Crystal  Case  Method  Remark  Ground-state partial charge on Hf from Bader analysis [e]  Bader charge on core-ionised Hf, counting the hole's positive charge [e]
fluorinated monoclinic HfO2(-111) with a surface F density of 18.3 × 10¹⁴ cm⁻²  surface Hf atom (bonded to 4 F and 4 O; 2.2 Å below the adsorbate-free surface's top heavy atom) beside intact adsorbed WF6, adsorption density 0.76 nm⁻²  r2SCAN on r2SCAN+rVV10 geometries  the surface is metastable, as it has a lower form; a bond of the surface opens  2.73  2.93